First-principles data

We ran PBEsol on Ga2 Se1 Te3 Zn1 (P1, triclinic) and found that its effective mass of electrons is 0.18 m₀.

When W_Bi (site 1 of 2) in Bi4 In1 Te7 (P-3m1, trigonal) (doped with 25% tungsten) is calculated with optB88-vdW, the N(E) within ~0.4 eV of EF is 0.494 states/eV per atom.

When Ni_Ti (q = 0) in As2 Ba1 Ni1 Ti1 (I-4m2, tetragonal) (calculated in a cell of 25 atoms) is calculated with PBEsol (remark: doubtful: the moment doesn't fit the electron count, so bands are partly filled on this k-mesh), the total spin magnetic moment of the cell is 0.510 Bohr magnetons and the max. atomic spin moment ms is 0.113 Bohr magnetons.

When the (110) surface of Ir5CuAl4 (P4/mmm) (4.2 Å film) is calculated with PBEsol, the N(E) within ~0.2 eV of EF is 0.880 states/eV per atom.

When Ru2AgCu3 (Amm2) is calculated with PET-OMat-S (machine-learned potential), the enthalpy of formation is 0.44 eV atom⁻¹.

We ran r²SCAN+D4 on V_Se (q = 0) (site 3 of 3) in gallium(III) selenide (C2/m, monoclinic) (30-atom supercell, Ga-rich conditions) and found that its formation energy is 0.50 eV.

When Pb_Ag (next to 10 Ag and 2 Sn) in Ag5 Sn1 (R32, rhombohedral) (1-in-20 replacement) is calculated with PBEsol, the N(E) within ~0.4 eV of EF is 0.276 states/eV per atom.

When Pt substituting for Au (site 1 of 3) in Sr2Au4ZnAl3 (C222) (1 in 12) is calculated with SevenNet-l3i5 (machine-learned potential), the substitution energy E_sub is -0.78 eV.

We ran r2SCAN on TaAlCo3Cu (R3m) and found that its enthalpy of formation is -0.14 eV atom⁻¹.

When V_C (q = 0) (site 5 of 5) in ordered Ta0.5Nb0.5C (P-1, triclinic) (calculated in a cell of 32 atoms) is calculated with TM, the N(E) within ~0.4 eV of EF is 0.353 states/eV per atom.

We ran r²SCAN+D3(BJ)-ATM on a (100) slab of Ag2 Ca1 S4 Sn1 (I-42m, tetragonal) (12.2 Å thick film) (remark: doubtful: it includes the strain energy of another functional's geometry) and found that its γ_surf is 0.78 J/m^2.

When a (101) slab of Mo1 Ni4 (I4/m, tetragonal) (11.9 Å thick film) is calculated with PET-OMat-S (machine-learned potential), the γ_surf is 2.75 J/m^2.

When a (010) slab of Co1 Sn4 (Ccce, orthorhombic) (23.0 Å thick film) is calculated with vdW-DF3-opt1, the WF is 4.42 eV.

When a sheet of Bi5 S3 Sb1 Te6 (Cm, monoclinic) (1L) is calculated with r²SCAN+D3(BJ), the enthalpy of formation is -0.22 eV atom⁻¹.

We ran PBEsol on Si_Mo (q = 0) (site 1 of 2) in Mo3 Nb2 Si10 (Fmmm, orthorhombic) (45-atom supercell, referenced to the pure elements) and found that its formation energy is 3.79 eV.

When Zr2ScIr6Co3 (C2/m) is calculated with HSE06 (remark: doubtful: it relaxed to a cell whose proportions differ from the given one's by over 8%), the total magnetic moment per atom is 0.71 μB/atom.